N-covered Ge(100) at 1.6 N atoms/nm², starting from the clean p(2×2) buckled-dimer surface, surface unit cell of 1.28 nm²
functional: r²SCAN+rVV10
remark: a rebuilt layer, which a real surface needn't reach; from a provisional projection
mean ICOHP per N–Ge bond for added N coordinated to 3 Ge and lying more than 0.6 Å below at least one of them: -6.77 eV
average ICOBI-derived bond order between added N and its bonded Ge neighbors (3 in all, at least one more than 0.6 Å above it): 0.89